DFT results

Formula, Case, Theory, Remark, Formation energy (charge 0) [eV]
molecular N₂ at an interstitial site in a-InGaZnO₄ generated with a cooling rate of 270 K/ps, "at the edge of a void, where it stays intact as N₂ at net charge 0, neither N attached to a metal, electron chemical potential at the CBM, N₂ gas reservoir", HISS, a learned potential made the glass; not checked against measurements; without dispersion; one site in one model, 0.94